At the DFT (PBEsol) level, tetragonal Sr<sub>3</sub>Ag<sub>2</sub>Fe<sub>2</sub>O<sub>5</sub>S<sub>2</sub> (space group #139) (remark: not the ground state) shows a N(E) within ~0.4 eV of E<sub>F</sub> of 0.304 states/eV per atom, a spin polarisation in the vicinity of the Fermi level of -25.44 % and a maximum local spin moment of 2.945 μ_B.

At the r2SCAN+SOC level, a neutral Pd vacancy (4-fold site) in Ca2Pd3AuGa4 (space group P-4m2) (30-atom cell) shows a N(E) within ~0.4 eV of E<sub>F</sub> of 0.464 states/eV per atom.

According to DFT (LDA), orthorhombic Ti<sub>5</sub>In<sub>3</sub> (space group #65) has a N(E) within ~0.4 eV of E<sub>F</sub> of 1.254 states/eV per atom.

According to DFT (PBEsol), a neutral Co-on-Al antisite (site 2 of 2) in TiCo4Al3 (space group I4/mmm) (32-atom cell) has a N(E) within ~0.4 eV of E<sub>F</sub> of 0.702 states/eV per atom and a maximum local spin moment of 1.467 μ_B.

According to AM05, cubic YbNi<sub>2</sub>Sn (space group #221) has a N(E) within ~0.4 eV of E<sub>F</sub> of 0.631 states/eV per atom.

According to optB86b-vdW, a Nb atom occupying a Ta lattice site (Nb<sub>Ta</sub>) (next to 5 Ta and 3 W) in rhombohedral Ta<sub>4</sub>W<sub>3</sub> (space group #166) (1/16 substitution) has a N(E) within ~0.4 eV of E<sub>F</sub> of 0.842 states/eV per atom.

At the HSE12 level, a neutral Pd-site vacancy (V<sub>Pd</sub>) in hexagonal HfPdSn (space group #186) (supercell size: 36 atoms) shows a N(E) within ~0.4 eV of E<sub>F</sub> of 0.160 states/eV per atom.

At the DFT (PBEsol) level, a neutral Ga-on-Ru antisite in SrRuIrGa2 (space group I-4m2) (25-atom cell) (remark: doubtful: the average over energy may be far from the value at the Fermi level itself, and can even change the other way) shows a N(E) within ~0.4 eV of E<sub>F</sub> of 0.549 states/eV per atom.

At the GAM level, a Hf atom occupying a Nb lattice site (Hf<sub>Nb</sub>) in monoclinic NbVSb<sub>4</sub> (space group #8) (1/6 substitution) shows a N(E) within ~0.4 eV of E<sub>F</sub> of 0.438 states/eV per atom.

According to SG4, Ba4SnPbBi5 (space group Pm) has a N(E) within ~0.4 eV of E<sub>F</sub> of 0.506 states/eV per atom.

According to SCAN+rVV10, tetragonal Hf<sub>4</sub>CN<sub>3</sub> (space group #123) has a N(E) within ~0.4 eV of E<sub>F</sub> of 0.258 states/eV per atom.

At the HSE03 level, tetragonal TaTiSi (space group #127) shows a N(E) within ~0.4 eV of E<sub>F</sub> of 0.497 states/eV per atom.